First-principles data

According to HSE06, a neutral interstitial O atom in Ag<sub>3</sub>MgCa<sub>4</sub> in P4/mmm (32-atom cell) has a DOS near E<sub>F</sub> (about ±0.4 eV) of 0.585 states/eV per atom.
According to r2SCAN, FeNi2GeO6 in R3 has an a-axis length of 4.942 Å and a c-axis lattice parameter of 13.51 Å.
At the TASK level, a neutral interstitial C atom in Ga<sub>4</sub>ZnIr<sub>3</sub>Ca<sub>2</sub> in P-4m2 (30-atom cell) shows a DOS near E<sub>F</sub> (about ±0.4 eV) of 0.382 states/eV per atom.
At the r²SCAN+D3(BJ) level, Y<sub>3</sub>Ge<sub>2</sub> in P4/mbm shows a mean atomic volume of 24.1 Å³ per atom.
At the r2SCAN level, Cd<sub>3</sub>MgSSe<sub>3</sub> in Cm shows a heat of formation of -0.96 eV atom⁻¹.
According to HSE06, the (110) surface of Ge4C in C2/m (3.6 Å film) (remark: doubtful) has a calculated band-gap energy of 0.32 eV.
At the r2SCAN level, a neutral C self-interstitial in AlZr<sub>4</sub>C<sub>3</sub> in P6<sub>3</sub>/mmc (48-atom cell, from the pure elements) shows a formation enthalpy of 0.34 eV.
According to r2SCAN, Al<sub>5</sub>InP<sub>3</sub>Sb<sub>3</sub> in P3m1 has an a-axis length of 4.152 Å and a c-axis lattice parameter of 20.56 Å.
At the HSE06 level, CoInAuNi<sub>5</sub> in Immm shows a calculated band-gap energy of 0.00 eV.
At the optB88-vdW+SOC level, Sn at the Ti position in Au<sub>2</sub>Ti in I4/mmm (20% Sn) shows a DOS near E<sub>F</sub> (about ±0.4 eV) of 0.774 states/eV per atom, a total spin moment m<sub>s</sub> of the cell of 0.474 μ_B, a largest local magnetic moment (spin contribution) of 0.093 μ_B and a highest atom-resolved orbital moment m<sub>L</sub> in absolute value of 0.017 μ_B.
At the r²SCAN+SOC level, the (10-10) surface of Hf3Ti3Ge2Si in P-62m (6.0 Å film) shows a work function φ of 3.89 eV.
According to MACE-MPA-0+D3(BJ) (machine-learned potential), Zn<sub>2</sub>Cd<sub>3</sub>MgS<sub>6</sub> in P31m has a heat of formation of -0.86 eV atom⁻¹.